DFT results

BiAsTe3 (R3m), (0001) surface | r2SCAN+rVV10 | surface energy 0.17 J/m²
CdZn$_{2}$As$_{2}$ (cadmium zinc arsenide) (P4$_{2}$/nmc), (201)-oriented surface | r2SCAN+rVV10 (remark: perhaps lowered by a distortion) | surface energy 0.58 J/m²
LaFe$_{6}$Ni$_{2}$TlSb$_{24}$ (R-3), (11-20)-oriented surface, NSP calculation | r2SCAN (remark: may be polar) | surface energy 0.95 J/m²
TlYTe$_{4}$ (thallium yttrium telluride) (P4/mcc), (110)-oriented surface | r2SCAN+rVV10 | surface energy 0.43 J/m²
KGa$_{5}$N$_{5}$H (P3m1), (11-20)-oriented surface | r2SCAN | surface energy 1.39 J/m²
BaRuGe$_{3}$ (barium ruthenium germanide) (I4mm), (100)-oriented surface | r2SCAN | surface energy 0.83 J/m²
ZrMo$_{2}$O$_{8}$ (zirconium molybdenum oxide) (C2/c), (110)-oriented surface | r2SCAN | surface energy 0.56 J/m²
huntite (CaMg$_{3}$(CO$_{3}$)$_{4}$), (01-12)-oriented surface | r2SCAN | surface energy 0.79 J/m²